DFT-PBEsol run on (100)-oriented t-HfO₂ surface, 8.9 Å film finished: E_vac − E_CBM = 1.80 eV; vs experiment: HfO2 (phase not stated): electron affinity = 2.5 eV
DFT-PBE run on Ga2NP (P3m1), (11-20) surface, 7.0 Å film finished: E_vac − E_CBM = 4.16 eV
DFT (LDA) run on orthorhombic ordered WS₁.₅Se₀.₅ (Pmn2₁), freestanding sheet, 2 layers (remark: doubtful) finished: E_vac − E_CBM = 4.66 eV
DFT-PBE run on (111)-oriented Ge-I surface, 16.6 Å film, hydrogen-capped finished: E_vac − E_CBM = 4.24 eV
PBEsol+D3(BJ) run on rhombohedral Cl1 N1 Zn2 (R3m), freestanding sheet, 1 layer (remark: doubtful) finished: E_vac − E_CBM = 3.67 eV
PBE+D3(BJ) run on (101̄0)-oriented wurtzite AlN surface (P6₃mc), 5.4 Å film finished: E_vac − E_CBM = 3.02 eV; vs experiment: AlN (wurtzite, P63mc): electron affinity = 1.9 eV (298 K)
DFT-PBE run on (101̄0)-oriented wurtzite ZnO surface (P6₃mc), 8.4 Å film finished: E_vac − E_CBM = 4.66 eV; vs experiment: electron affinity = 4.6 eV (single crystal, (10-10) face, sputtered and annealed, extrapolated to time zero after annealing, ARUPS)
DFT-PBEsol run on NaH (Fm-3m), (001) surface, 7.2 Å film finished: E_vac − E_CBM = 0.95 eV
optB88-vdW run on Sc3AlN4 (R-3m), (11-20) surface, 4.6 Å film finished: E_vac − E_CBM = 3.62 eV
PW91 run on (111)-oriented vacancy-ordered double perovskite Cs₂TeI₆ surface, 20.1 Å film finished: E_vac − E_CBM = 4.37 eV
DFT-PBEsol run on Cl8 Mn2 Ni1 Pt1, freestanding sheet (remark: not the ground state) finished: E_vac − E_CBM = 5.78 eV
PBE+D3(BJ) run on monoclinic ordered SiAs₀.₅P₀.₅ (Cm), freestanding sheet, 2 layers (remark: doubtful) finished: E_vac − E_CBM = 4.12 eV
DFT-r2SCAN run on (112̄0)-oriented trigonal ordered Sn₁.₅Ge₀.₅C surface (P3m1), 7.6 Å film finished: E_vac − E_CBM = 4.15 eV
optB88-vdW run on Bi1 S1 Sb1 Te2, freestanding sheet finished: E_vac − E_CBM = 4.44 eV
DFT-PBEsol run on In3PSb2 (Imm2), (010) surface, 13.4 Å film finished: E_vac − E_CBM = 4.24 eV
HSE06@PBE run on chloromagnesite (MgCl₂), freestanding sheet, 4 layers finished: E_vac − E_CBM = 1.97 eV
HSEsol run on (010)-oriented monoclinic ordered Zr₀.₅Ti₀.₅O₂ surface (P2₁/m), 5.8 Å film finished: E_vac − E_CBM = 2.96 eV
DFT-PBE run on (010)-oriented orthorhombic O5 Ta2 surface (Pmmn), 6.5 Å film finished: E_vac − E_CBM = 3.60 eV; vs experiment: O5 Ta2 (phase not stated): electron affinity = 3.2 eV
HSE06@PBE run on As4TeSe5, sheet (remark: doubtful) finished: E_vac − E_CBM = 3.43 eV
PBEsol0 run on (0001)-oriented corundum-type Rh₂O₃ surface, 18.7 Å film finished: E_vac − E_CBM = 3.62 eV
DFT-PBEsol run on (100)-oriented tetragonal Ge1 Si3 Sn2 surface (I4̄m2), 6.2 Å film, hydrogen-capped finished: E_vac − E_CBM = 3.61 eV
HSE06+D3(BJ) run on Hg3STe2 (P3m1), (11-20) surface, 8.9 Å film (remark: doubtful: the cells may differ in a second way, such as a distortion that only some of them made, so their differences needn't come from the stated change) finished: E_vac − E_CBM = 4.16 eV
DFT-r2SCAN run on (112̄0)-oriented rhombohedral Br1 O3 Rb1 surface (R3m), 6.1 Å film finished: E_vac − E_CBM = 1.92 eV
HSE06@PBE run on Al5GaN6 (P31m), (10-10) surface, 14.1 Å film finished: E_vac − E_CBM = 2.53 eV
revPBE run on (100)-oriented tetragonal Ge2 Si1 surface (I4̄m2), 8.0 Å film, hydrogen-capped finished: E_vac − E_CBM = 3.22 eV
DFT-PBEsol run on (112̄0)-oriented rhombohedral Bi1 Li2 Nb1 O6 surface (R3̄), 7.8 Å film finished: E_vac − E_CBM = 5.93 eV
HSEsol run on (112̄0)-oriented trigonal Al2 As1 In1 P2 surface (P3m1), 8.0 Å film finished: E_vac − E_CBM = 4.04 eV
DFT-r2SCAN run on quartz (SiO₂) (P3₁21), (101̄0)-oriented surface, 11.6 Å film finished: E_vac − E_CBM = 4.41 eV; vs experiment: SiO2 (amorphous): electron affinity = 0.9 eV (298 K)
HSE06+D3(BJ) run on orthorhombic Sb2 Se3 (Pnma), freestanding sheet, 1 layer finished: E_vac − E_CBM = 4.21 eV; vs experiment: Sb2 Se3 (Pnma): electron affinity = 4.15 eV
DFT (LDA) run on (100)-oriented rutile TiO₂ surface, 6.9 Å film finished: E_vac − E_CBM = 5.81 eV; vs experiment: TiO2 (rutile, P42/mnm): electron affinity = 4 eV (single crystal, vacuum-reduced n-type, derived using Au work function 4.9 eV, Au Schottky barrier height)
DFT-HSE06 run on AlH3 (R-3c), (11-20) surface, 6.6 Å film finished: E_vac − E_CBM = 3.61 eV
DFT-HSE06 run on (010)-oriented monoclinic Bi1 Ge2 Sb1 Te5 surface (Cm), 12.3 Å film (remark: doubtful: the step to a band edge, which was taken from another method's bands, may not hold here) finished: E_vac − E_CBM = 3.94 eV